Calculated properties

Q: What does DFT-r2SCAN give for YCd4PO4 (P4/mmm) (+2.4% biaxial strain in the (001) plane)?
A: The volume per atom is 17.0 A^3/atom.

Q: What does DFT-PBEsol give for TeMoO6 (P4/mmm) (at 2.5 GPa)?
A: The volume per atom is 13.3 A^3/atom.